{"formula": "LuH2", "sg": "Fm-3m", "case": "on the lattice of LaH2", "xc": "DFT-PBEsol", "electron-phonon coupling strength λ": 0.707, "mean free path le of conduction electrons at 300 K [nm]": 3.368}
{"formula": "Pt7Cu", "sg": "Fm-3m", "xc": "DFT-PBEsol", "remark": "doubtful", "electron-phonon coupling strength λ": 0.426}
{"formula": "CsCl-type PdCa", "sg": "Pm-3m", "xc": "DFT-PBEsol", "remark": "doubtful", "electron-phonon coupling strength λ": 0.133}
{"formula": "rutile iridium oxide", "case": "(100)-plane biaxial strain: -2.25%", "xc": "DFT-PBEsol", "electron-phonon coupling strength λ": 0.167, "mean free path le of conduction electrons at 300 K [nm]": 15.13}